DFT results

A surface O atom (bonded to 3 Zr, and to Hf of the adsorbate; 1.7 Å below the adsorbate-free surface's top heavy atom) beside the adsorbed product of the step O-H* + Hf(NEtMe)4 → O-Hf(NEtMe)3* + HNEtMe on hydroxylated (-111) facet of m-ZrO2 bearing 2.3 terminal and 2.3 bridging OH groups plus 2.3 adsorbed H2O per nm² (surface coverage 0.75 nm⁻²) was studied in r2SCAN+rVV10 (remark: the product may have lower forms), where its shortest O–Zr bond equals 2.12 Å, its maximum O–Zr bond length equals 2.39 Å and its O–Hf(ads) bond length equals 2.29 Å.